cubic titanium(III) nitride (TiN) (Fm3̄m, no. 225), (100) cleavage with H occupying interstitial sites on the fracture plane, 1 H per 4 primitive 2D cells (2.79 nm⁻²), neutral cell, cleavage plane between layers 2.12 Å apart, both faces expose Ti and N / DFT (r2SCAN) (remark: not checked against measurements) / rigid ΔW_sep per H atom (doped minus pure crystal): -1.01 eV / ideal cleavage strength (rigid separation): 27.5 GPa / relative change in peak traction with respect to the pure crystal: -14.2 %